Computed values

compound  symmetry  system  functional  remark  result
Ag2Ti3TeP6O24  R3  neutral Ti interstitial, 36-atom cell  r²SCAN  -  total spin moment m_s of the cell 4 μ_B; largest atomic spin magnetic moment 0.944 μ_B
PdAuSn8  C222  (010) surface, 5.9 Å film  PBE  doubtful  D(E) averaged from about 0.2 eV below to about 0.2 eV above E_F 0.199 states/eV per atom